First-principles data

Within DD-PBE0 on HSE06 geometries, Pt on Ti's site in rutile TiO2 [P42/mnm] (charge +1, spin 1/2, about C1 symmetry, nucleus: Ti with 6 O at 1.82 to 2.12 Å, 2.12 Å from the atom with the most spin) (remark: hardly checked against measurements for such a metal) is found to have an isotropic hyperfine parameter a for ⁴⁷Ti of 1.53 MHz and a dipolar hyperfine constant T for ⁴⁷Ti (A∥ = a_iso + 2T) of -0.14 MHz.